Calculated properties

r2SCAN meta-GGA predicts that the (10-11) surface plane of hexagonal barium aluminum oxide (No. 173) has a surface energy of 1.54 J/m2.

isotropic Eliashberg theory in r2SCAN gives PtLa2Ge (No. 38) a superconducting temperature by isotropic Eliashberg theory of 0.0 K.

r2SCAN meta-GGA predicts that Ag3NaO4 (No. 10) has a density of 6.55 g/cm³, a cohesive energy of 3.08 eV/atom and a states at Fermi level of 0.243 per eV per atom.

r2SCAN+U predicts that VAl2O5 (No. 15) (temperature: 300) (remark: without scattering by spins) has a lattice thermal conductivity in its best direction at 300 K by the Boltzmann equation in r2SCAN+U of 16.07 W/(m K), a mean lattice thermal conductivity with one isotope of each element at 300 K by the Boltzmann equation in r2SCAN+U of 14.40 W/(m K), a lattice thermal conductivity along a at 300 K by the Boltzmann equation in r2SCAN+U of 13.08 W/(m K), a lattice thermal conductivity along b at 300 K by the Boltzmann equation in r2SCAN+U of 14.17 W/(m K) and a lattice thermal conductivity along c at 300 K by the Boltzmann equation in r2SCAN+U of 15.11 W/(m K).

r2SCAN meta-GGA gives Re2V3Ge (No. 194) a density of 12.24 g/cm³, an energy above competing phases of 253 meV/atom, a cohesive energy of 5.65 eV/atom and a states at Fermi level of 0.61 per eV per atom.

r2SCAN meta-GGA gives the (11-20) surface of Ca4PdO6 (R-3c) an ionization energy of 4.29 eV.

As measured, TaB2 (P6/mmm) has a work function of 4.06 eV (extrapolated to 0 K from linear high-temperature dependence). GGA-PBEsol gives the (10-11) surface plane of AlB2-type tantalum diboride (No. 191) a work function of 4.55 eV.

r2SCAN, quasi-harmonic to first order predicts that antiperovskite AlSc3C (No. 221) has a mean linear thermal expansion at 300 K by r2SCAN of 7.42 10⁻⁶/K, a mean linear thermal expansion from 300 to 1000 K by r2SCAN of 8.4 10⁻⁶/K, a mean Grüneisen parameter at 300 K by r2SCAN of 1.19 and a thermal pressure coefficient at 300 K by r2SCAN of 2.31 MPa/K.